First-principles data

formula, space group, case, method, result
Cu₃MgO₁₄V₄, P1, -, r2SCAN+U+rVV10, bulk modulus B_0 65 GPa
crednerite CuMnO₂, -, -, r2SCAN+U+rVV10, magnetization M 0.00 μB per atom
AlLiO₂, Pna2₁, -, G0W0 with the Bethe-Salpeter equation (from r2SCAN), lowest direct exciton energy (G0W0+BSE) 7.86 eV; theoretical exciton binding energy included in the optical gap 0.94 eV
C₃F₃N₃, C2/c, -, r2SCAN+D4, bulk modulus B_0 7 GPa
BiIO₂Ra, Cmcm, -, r2SCAN+rVV10, enthalpy of formation -2.00 eV/atom
Cd₂OTe, I-42d, -, DFT-HSE06, theoretical smallest direct gap 0.65 eV
PdAs2O6, P-31m, -, DFT-r2SCAN, theoretical E_gap 1.91 eV
Bi₃O₆Sc, Ia-3, -, DFT-r2SCAN, crystal density 8.10 g cm⁻³; energy relative to competing phases 123 meV atom⁻¹; atomisation energy per atom 4.60 eV/atom
BiFeO₄, I4₁md, transition: Néel, "r2SCAN+U fit to orders, Monte Carlo", Néel temperature T_N from a fit to the energies of magnetic orderings 180 K
alpha-GeSe, Pnma, -, "an optimally tuned hybrid (PBE-based, with a spin-orbit correction)", theoretical lowest direct band gap minus fundamental band gap from the optimally tuned hybrid 0.05 eV
ScRuSi, P-62m, (10-11) surface, DFT-r2SCAN, surface formation energy 2.24 J m-2
Ge₂Mg₆Si, Immm, -, r2SCAN+rVV10, theoretical E_gap 0.40 eV